Simulation summary

At the transition-state theory on r²SCAN+rVV10 level, the reaction Ru(tmm)(CO)3 → C7H5O3Ru* + H* (by C-H scission; Ru(tmm)(CO)3 = tricarbonyl(trimethylenemethane)ruthenium) at a full inhibitor layer of p-toluidine (bound by toluidine → C7H8N* + ½ H2; 1.9 per nm²) on bare Ru(0001) surface (1.57 nm² slab cell, gas phase at 10 Pa) (remark: not checked against measurements; no path to this product was searched; the inhibitors move aside, over an unknown barrier; with estimated vibrations) shows a log10(k_rev/s⁻¹) at 250 °C of -14.1.
At the transition-state theory on optB88-vdW//r²SCAN+rVV10 level, the reaction Ta(NMe2)5 → Ta(NMe2)4* + NMe2* (Ta(NMe2)5 = pentakis(dimethylamido)tantalum) at a full inhibitor layer of bis(dimethylamino)dimethylsilane (bound by SiMe2(NMe2)2 → SiC4H12N* + C2H6N*; 1.3 per nm²) on bare cubic TaN(100), distorted (1.54 nm² cell, gas at 10 Pa) (remark: not checked against measurements; a product has no bond to the surface, and might desorb; from a constrained structure, not a true saddle; its electronic state is in doubt; the ideal slab's distortion is peculiar to this cell; with estimated vibrations) shows a log10(k_rev/s⁻¹) at 250 °C of 3.8.
According to transition-state theory on r²SCAN+rVV10, the reaction Hf(NMe2)4 → HfC8H24N4(H)* (in which the surface's O-H bond parts, with what it took from the surface in brackets; Hf(NMe2)4 = tetrakis(dimethylamido)hafnium) at a full inhibitor layer of benzotriazole (bound by benzotriazole + OH* → C6H4N3* + H2O; 4.2 per nm²) on amorphous HfO2 with 6.7 OH per nm² (1.19 nm² cell, gas at 10 Pa) (remark: not checked against measurements; a product has no bond to the surface, and might desorb; includes a rearrangement of the surface; one patch of a glass that a learned potential made; other bonds change too; the inhibitors move aside, over an unknown barrier; with estimated vibrations) has a log10(k_rev/s⁻¹) at 250 °C of -7.3.
At the transition-state theory on optB88-vdW//r²SCAN+rVV10 level, the reaction [C4H9S]* + MoCl5 → Cl* + [C4H9S]MoCl4 at a full inhibitor layer of butanethiol (bound by BuSH + OH* → C4H9S* + H2O; 5.7 per nm²) on native cobalt oxide, modelled as wurtzite CoO(0001) with 5.7 bridging OH/nm² (1.40 nm² slab cell, gas phase at 10 Pa) (remark: not checked against measurements; from a constrained structure, not a true saddle; in the adsorbed product the ligand only bridges to the surface; its electronic state is in doubt; other bonds change too; the top may be a constrained point on the way into the layer; this method nearly closes the oxide's gap; with estimated vibrations) shows a log10(k_rev/s⁻¹) at 400 °C of 8.1.
According to transition-state theory on optB88-vdW//r²SCAN+rVV10, the reaction C4H10O3P* → C4H10O2P* + O* at a full inhibitor layer of butylphosphonic acid (bound by BuPO3H2 → PC4H10O3* + ½ H2; 5.4 per nm²) on bare Cu(111) surface (1.48 nm² supercell) (remark: r2SCAN+rVV10 missed its lab check on layers' densities and losses; other bonds change too; the products may lie far above their lowest places; with estimated vibrations) has a log10(k_rev/s⁻¹) at 250 °C of 10.8.
At the transition-state theory on rev-vdW-DF2//r²SCAN+rVV10 level, the reaction Ru(EtCp)2 → C14H17Ru* + H* (by C-H scission, on the surface's metal atoms; Ru(EtCp)2 = bis(ethylcyclopentadienyl)ruthenium) at a full inhibitor layer of benzaldehyde (bound by benzaldehyde → benzaldehyde*; 2.2 per nm²) on clean TiN(100) surface (1.78 nm² slab cell, gas phase at 10 Pa) (remark: not checked against measurements; from a constrained structure, not a true saddle; its electronic state is in doubt; other bonds change too; with estimated vibrations) shows a log10(k_rev/s⁻¹) at 250 °C of 11.6.
According to transition-state theory on rev-vdW-DF2//r²SCAN+rVV10, the reaction Mo(cht)(CO)3 → Mo(cht)(CO)2* + CO* (Mo(cht)(CO)3 = tricarbonyl(cycloheptatriene)molybdenum) at a full inhibitor layer of butanal (bound by butanal → C4H7O* + ½ H2; 4.0 per nm²), less one molecule per cell, on bare W(110) surface (1.48 nm² slab cell, gas phase at 10 Pa) (remark: not checked against measurements; a higher saddle may lie on the way; a spectator ligand has slipped on or left its metal; from a constrained structure, not a true saddle; the inhibitors move aside, over an unknown barrier; with estimated vibrations) has a log10(k_rev/s⁻¹) at 250 °C of 7.5.
At the transition-state theory on r²SCAN+rVV10 level, the reaction O-H* + SiMe2(NMe2)2 → O-SiMe2(NMe2)* + HNMe2 (SiMe2(NMe2)2 = bis(dimethylamino)dimethylsilane) on a-Al₂O₃ with a surface OH coverage of 7.2 per nm² (1.11 nm² slab cell, gas phase at 10 Pa) (remark: this method missed its lab check on sticking probabilities; one patch of a glass that a learned potential made; the slab has a lower form) shows a log10(k_rev/s⁻¹) at 250 °C of 1.9.
At the transition-state theory on optB88-vdW//r²SCAN+rVV10 level, the reaction Ru(cymene)(chd) → C16H21Ru* + H* (by C-H scission; Ru(cymene)(chd) = (1,3-cyclohexadiene)(p-cymene)ruthenium) on bare Pt(111) surface (1.07 nm² slab cell, gas phase at 10 Pa) (remark: r2SCAN+rVV10 missed its lab check on sticking probabilities; a higher saddle may lie on the way; crowded by its periodic images; its electronic state is in doubt) shows a log10(k_rev/s⁻¹) at 250 °C of 7.7 and a log10 γ (γ = reaction probability per collision) at 250 °C of 0.0.
According to transition-state theory on rev-vdW-DF2//r²SCAN+rVV10, the reaction O-H* + HfCp(NMe2)3 → O-Hf(C5H5)(NMe2)2* + HNMe2 (HfCp(NMe2)3 = (cyclopentadienyl)tris(dimethylamido)hafnium) on hydroxylated (0001) surface of wurtzite ZnO with 5.6 bridging OH groups per nm² (1.08 nm² slab cell, gas phase at 10 Pa) (remark: this method missed its lab check on sticking probabilities; a lower path may exist; a lower, reacted state exists; other bonds change too; the polar slab has an unscreened field) has a log10(k_rev/s⁻¹) at 250 °C of 8.8 and a log10 γ (γ = reaction probability per collision) at 250 °C of 0.0.
At the transition-state theory on rev-vdW-DF2//r²SCAN+rVV10 level, the reaction O-H* + Ru(acac)2(CO)2 → O-Ru(acac)(CO)2* + Hacac (Ru(acac)2(CO)2 = bis(acetylacetonato)dicarbonylruthenium) at a full inhibitor layer of (dimethylamino)trimethylsilane (bound by SiMe3(NMe2) + H* → SiC3H9* + C2H7N; 2.8 per nm²), less one molecule per cell, on a-SiO₂ with a surface OH coverage of 4.1 per nm² (1.45 nm² slab cell, gas phase at 10 Pa) (remark: not checked against measurements; from a constrained structure, not a true saddle; one patch of a glass that a learned potential made; the slab has a lower form; the top may be a constrained point on the way into the layer; with estimated vibrations) shows a log10(k_rev/s⁻¹) at 250 °C of 11.1 and a log10 γ (γ = reaction probability per collision) at 250 °C of -13.1.
At the transition-state theory on ωB97M-V//r²SCAN+rVV10 level, the reaction Co(C5H5)* + H2 → CoH* + CpH on amorphous Si3N4 with 4.3 NH2 and 4.3 NH per nm², carrying the product of N-H* + CoCp2 → N-Co(C5H5)* + CpH (1.16 nm² slab cell, gas phase at 10 Pa) (remark: not checked against measurements; its edge-sharing tetrahedra may be unusually reactive; one patch of a glass that a learned potential made; the precursor's own reaction is doubtful; the reference surface relaxed to a lower form; the slab has a lower form) shows a log10(k_rev/s⁻¹) at 250 °C of 11.7, an Arrhenius activation energy for desorption of the gaseous product at 250 °C of 0.80 eV, a decadic logarithm of the rate constant for release of the gaseous product from the surface in s⁻¹ at 250 °C of 9.6 and a log10 γ (γ = reaction probability per collision) at 250 °C of -11.9.